When Mg4ZnO5 [I4/m] (+1% biaxial strain in the (100) plane) is calculated with DFT (PBEsol), the ΔE vs. the undeformed cell is 1.693 meV atom⁻¹ and the mean in-plane stress σ$_∥$ (positive = tensile) is 3.093 GPa.
We ran Tersoff (force field) on ordered Ge$_{0.25}$Si$_{0.75}$ [R3m, #160] (+1.6% biaxial strain parallel to (0001)) and found that its ΔE vs. the undeformed cell is 6.675 meV atom⁻¹ and its mean in-plane stress σ$_∥$ (positive = tensile) is 3.171 GPa.